* hydroxylated m-HfO2(-111) surface (coverages in nm⁻²: terminal OH 2.3, bridging OH 2.3, H2O 2.3), band of the wag of OH2 bonded to Hf (mixed with the rock of OH2 bonded to Hf; bend of OH bonded to two Hf; the lower in wavenumber of 2 such; one mode per cell), 1.3 nm² cell: GGA-PBEsol (remark: not checked against measurements) infrared band strength per cell for out-of-plane polarisation 89 km/mol
* TaSi2 (P6_222, hexagonal), one F atom captured by the Ta monovacancy, F next to 2 Si, including the vacancy's formation, F taken from F2 gas, removed Ta referred to the pure element: RPBE on rescaled r2SCAN geometries (remark: not checked against measurements) energy of solution ΔE_sol (ZPE not included) 2.01 eV, zero-point-corrected dissolution energy (zero-point term from r²SCAN) 2.03 eV